With DFT-r2SCAN, we obtain for oxygen vacancy in amorphous gallium–tin–zinc oxide (Ga:Sn:Zn atomic ratio 1:2:4) (12 sampled sites that can trap electrons, Fermi level at the conduction band minimum) (remark: a learned potential made the glass; not checked against measurements) a percentage of sites whose stable charge state is 0 of 50 % and a percentage of sites whose stable charge state is +2 of 50 %.